Computed values

Compound, Symmetry, Theory, Remark, Result
Ti3Ru4Zn, "R-3m, no. 166", DFT (r2SCAN), -, volume 14.1 Å³ per atom
C5H5BrClN, "Pca21, no. 29", rVV10, -, theoretical band gap 2.67 eV
NbSe2, Pa-3, HSE06+D3(BJ), doubtful: it includes the strain energy of another functional's geometry, formation energy -0.47 eV per atom
NpCuPO, "P4/nmm, no. 129", BLYP, -, theoretical band gap 0.00 eV